Calculated properties

The (11-20) surface of Ru3Ir in P-6m2 (6.7 Å film) was studied in PBEsol, where its surface energy equals 3.81 J m⁻².
Within HISS, a Cd2OS(010) slab in Cm, No. 8 (9.7 Å thick) (remark: doubtful: it includes the strain energy of another functional's geometry) is found to have a surface energy of 0.50 J m⁻².
Within r²SCAN, a PtS2(001) slab in Fd-3m, No. 227 (5.0 Å thick) is found to have a surface energy of 0.83 J m⁻².
Within MACE-MPA-0 (machine-learned potential), an UPAs(100) slab in P4/nmm, No. 129 (5.7 Å thick) is found to have a surface energy of 1.49 J m⁻².